DFT results

r²SCAN+rVV10 and r²SCAN predicts that defect chalcopyrite CdIn2Se4 (I-4) has an elastic constant (C11) of 44.5 GPa, an elastic constant (C12) of 26.1 GPa, an elastic constant (C13) of 28.5 GPa, an elastic constant (C33) of 47.1 GPa, an elastic constant (C44) of 24.4 GPa and an elastic constant (C66) of 23.5 GPa.